Within r2SCAN meta-GGA, Pt-site Ta at the (111) ISF in Pt (platinum) in Fm-3m (remark: this method missed its lab check) is found to have a change in fault energy per 1% of sites, estimated for a dilute random solid solution of -8.0 mJ/m².
Within r2SCAN (VASP), Ru-site Cu at the (111) ISF in Ru (ruthenium) in Fm-3m (remark: this method missed its lab check) is found to have a change in fault energy per 1% of sites, estimated for a dilute random solid solution of 17.6 mJ/m².
Substitutional Si on the Cu site at the (111) extrinsic stacking fault in Cu (copper) in Fm-3m was studied in r2SCAN meta-GGA (remark: this method missed its lab check), where its change in fault energy per 1% of sites, estimated for a dilute random solid solution equals -10.5 mJ/m².
P on Al's site at the intrinsic stacking fault on (111) in Al in Fm-3m was studied in r2SCAN (VASP) (remark: this method missed its lab check), where its change in fault energy per 1% of sites, estimated for a dilute random solid solution equals -7.8 mJ/m².
Au-site V at the (111) ISF in Au (gold) in Fm-3m was studied in r2SCAN meta-GGA (remark: this method missed its lab check; an electronic state is unsure), where its change in fault energy per 1% of sites, estimated for a dilute random solid solution equals 3.3 mJ/m².
Within r2SCAN meta-GGA, Nb on Rh's site at the coherent twin boundary on (111) in Rh in Fm-3m (remark: this method missed its lab check) is found to have a change in fault energy per 1% of sites, estimated for a dilute random solid solution of -8.9 mJ/m².
Y on Hf's site at the I2 stacking fault on (0001) in Hf in P63/mmc was studied in r2SCAN meta-GGA (remark: this method missed its lab check), where its change in fault energy per 1% of sites, estimated for a dilute random solid solution equals 4.9 mJ/m².
Within r2SCAN meta-GGA, Se on Ir's site at the coherent twin boundary on (111) in Ir in Fm-3m (remark: this method missed its lab check; a lower structure may be missing) is found to have a change in fault energy per 1% of sites, estimated for a dilute random solid solution of -13.4 mJ/m².